| Formula | Symmetry | Theory | Remark | Net moment [μB/atom] |
|---|---|---|---|---|
| monoclinic TlSc$_{2}$F$_{7}$ | C2/m, no. 12 | r2SCAN+rVV10 | - | 0.00 |
| tetragonal AgIn$_{5}$Se$_{8}$ | P$\bar{4}$2m, no. 111 | PBE | - | 0.00 |
| cubic ScMgIn | F$\bar{4}$3m, no. 216 | r²SCAN | - | 0.00 |
| cubic RaZrSe$_{3}$ | Pm$\bar{3}$m, no. 221 | r2SCAN+rVV10 | - | 0.00 |
| rhombohedral La$_{2}$EuRh$_{2}$Te$_{2}$ | R$\bar{3}$m, no. 166 | PBE | - | 0.99 |
| cubic Li$_{2}$BaPb | Fm$\bar{3}$m, no. 225 | r²SCAN | - | 0.00 |
| monoclinic Mn$_{2}$NiCu$_{2}$ | C2/m, no. 12 | r²SCAN | - | 0.00 |
| orthorhombic MnO$_{2}$ | Pbcn, no. 60 | r2SCAN+U | - | 0.00 |
| Sr3BiO3Br3 | Pmm2 | HSEsol | - | 0.00 |
| hexagonal RbAcS$_{2}$ | P6$_{3}$/mmc, no. 194 | HSE06 | - | 0.00 |
| Mg4NiS5 | R-3m | r2SCAN+rVV10 | - | 0.20 |
| tetragonal Cs$_{2}$MoCl$_{4}$ | P4/mmm, no. 123 | HSEsol | - | 0.00 |
| tetragonal Th$_{2}$N$_{2}$Te | I4/mmm, no. 139 | HSE06 | - | 0.00 |
| orthorhombic Na$_{2}$Pb$_{2}$Si$_{2}$O$_{9}$ | Cmcm, no. 63 | r²SCAN | - | 0.00 |
| orthorhombic CeNb$_{2}$O$_{6}$ | Cmmm, no. 65 | r²SCAN | the magnetic order is undecided | 0.04 |
| tetragonal Li$_{2}$CuAlP$_{2}$ | I$\bar{4}$2d, no. 122 | r2SCAN+rVV10 | - | 0.00 |
| trigonal Li$_{2}$NbF$_{6}$ | P$\bar{3}$1m, no. 162 | r²SCAN | - | 0.11 |
| Th2UO6 | P-3m1 | r2SCAN+U | the magnetic order is undecided | 0.22 |
| CuHgSeBr | Pmma | r2SCAN+D4 | - | 0.00 |
| cubic NaSrAs | F$\bar{4}$3m, no. 216 | r2SCAN+rVV10 | - | 0.00 |
| La2TiO5 | Pnma | r²SCAN | - | 0.00 |
| chalcopyrite CuAlTe$_{2}$ | - | HSE06 | - | 0.00 |
| tetragonal Ni$_{3}$Zn$_{2}$Al | P4/mmm, no. 123 | r²SCAN | - | 0.00 |
| orthorhombic CH$_{3}$Br | Cmc2$_{1}$, no. 36 | r2SCAN+D4 | - | 0.00 |